At the CHGNet 0.3.0 (machine-learned potential) level, RhPd (space group R-3m) (1 + 1 superlattice) shows a mean atomic volume of 14.9 A^3/atom.